DFT results

r2SCAN+rVV10 run on tetragonal P42/nmc ZrO₂, clamped to the polar phase's (011) plane at +1% biaxial strain, in its own lowest orientation finished: average Z*_Born(Zr) = 5.41 e, average Z*_Born(O) = -2.71 e